With HSE06 on r2SCAN+rVV10 geometries, we obtain for wurtzite-type GaN with scandium substituted on 33.3% of the cation sites ((0001)-oriented film at -1% epitaxial strain, biaxial, one Ga₃₂Sc₁₆N₄₈ special quasirandom structure, uniform switching through the hexagonal layered (h-BN-type) phase) a computed energy gap (at the transition state) of 3.37 eV.

With LDA, we obtain for antipolar o-HfO₂ (Pbca) with Ce substituted at 6.25% of the cation sites (polar-phase (001) in-plane lattice, ε∥ = 0%, this phase in its lowest-energy epitaxial orientation, single quasirandom Hf₃₀Ce₂O₆₄ supercell) (remark: not checked against measurements) a computed energy gap (counting any defect levels) of 2.33 eV.

Calculations on wurtzite AlN with La on 8.33% of the cation sites, with the dopants filling adjacent basal planes in turn (stress-free, Al44La4N48 cell) with HSE06 (remark: this method missed its lab check) yield a computed energy gap (counting any defect levels) of 3.56 eV.

With PBEsol, we obtain for t-HfO₂ (space group P42/nmc) co-doped with 12.5% Al and 6.25% Ge on cation sites plus 3.12% compensating V_O per O site (unstressed, disorder represented by a single Hf₂₆Al₄Ge₂O₆₂ quasirandom cell) (remark: not checked against measurements; the tetragonal cell is distorted, and is tetragonal only on average) a computed energy gap (counting any defect levels) of 3.95 eV.

With HSE06 on r2SCAN+rVV10 geometries, we obtain for polar orthorhombic (Pca21) HfO₂ ((111) orientation, -2% biaxial strain, uniform P reversal, polar ↔ spacer layer exchange) a computed energy gap (at the transition state) of 6.49 eV.

Calculations on cation-codoped polar orthorhombic HfO₂ containing Gd (6.25% of cation sites) and Nb (6.25% of cation sites) (unstressed, disorder represented by a single Hf₂₈Gd₂Nb₂O₆₄ quasirandom cell) with LDA (remark: not checked against measurements; 4f levels left out) yield a computed energy gap (counting any defect levels) of 3.15 eV.

Calculations on polar orthorhombic (Pca21) HfO2 with Gd on 6.25% of the cation sites and compensating vacancies on 1.56% of the O sites ((001) film at +3% biaxial strain, one quasi-random Hf30Gd2O63 cell) with HSE06 on r2SCAN+rVV10 geometries (remark: not checked against measurements; 4f levels left out) yield a computed energy gap (counting any defect levels) of 4.96 eV.

With HSE06, we obtain for m-phase ZrO₂ (P21/c) containing scandium at 6.25% and niobium at 6.25% of all cations (unstressed, disorder represented by a single Zr₂₈Sc₂Nb₂O₆₄ quasirandom cell) (remark: not checked against measurements) a computed energy gap (counting any defect levels) of 4.66 eV.

With HSE06 on r2SCAN+rVV10 geometries, we obtain for HfO₂ in the tetragonal P42/nmc phase with 12.5% gadolinium and 12.5% niobium substitution on the cation sublattice (unstressed, disorder represented by a single Hf₂₄Gd₄Nb₄O₆₄ quasirandom cell) (remark: not checked against measurements; 4f levels left out) a computed energy gap (counting any defect levels) of 4.77 eV.

Calculations on multilayer WS₂ with 4 layers ordered AbA, BcB, AbA, BaB from the bottom up (anion positions in capital letters, lowest atomic plane first) with rev-vdW-DF2 with spin-orbit coupling (remark: not checked against measurements) yield a computed energy gap of 1.01 eV.

Calculations on an anatase TiO₂ supercell of 8 formula units with 1 In substituting for Ti and 1 Cl for O (stress-free P1 structure, lowest-energy arrangement identified) with DD-PBE0 on r2SCAN+rVV10 geometries (remark: not checked against measurements; functionals give different forms of the anatase cell) yield a computed energy gap of 4.12 eV.

Calculations on (N, F) co-doped rutile TiO₂ with 1 N and 1 F on O sites in 16 formula units (lowest arrangement found, stress-free, space group Fmm2) with HSE06 on r2SCAN+rVV10 geometries (remark: not checked against measurements) yield a computed energy gap of 3.16 eV.

With HSE06, we obtain for Li-In co-doped wurtzite ZnO with 16.7% Li and 16.7% In on the cation sites (unstressed, disorder represented by a single Zn₃₂Li₈In₈O₄₈ quasirandom cell) (remark: this method missed its lab check) a computed energy gap (counting any defect levels) of 1.88 eV.

Calculations on tetragonal (P42/nmc) ZrO2 with Y on 6.25% of the cation sites and Nb on 6.25% of the cation sites (clamped to the polar phase's (001) plane at 0% biaxial strain, in its own lowest orientation, one quasi-random Zr28Y2Nb2O64 cell) with HSE06 on r2SCAN+rVV10 geometries (remark: not checked against measurements) yield a computed energy gap (counting any defect levels) of 4.87 eV.

Calculations on (La, Al) co-substituted perovskite SrTiO₃ (1 La on Sr sites and 1 Al on Ti sites per 4 formula units) (lowest-energy config. found, (111) film, ε_biaxial = +2%, SG P1) with DD-PBE0 on r2SCAN+rVV10 geometries (remark: not checked against measurements; for one orientation of the dopants) yield a computed energy gap of 3.59 eV.

Calculations on rocksalt-structured MgO ((001) epitaxial film at a biaxial misfit strain of -1%, I4/mmm phase) with DD-PBE0 on r2SCAN+rVV10 geometries (remark: not checked against measurements) yield a computed energy gap of 8.25 eV.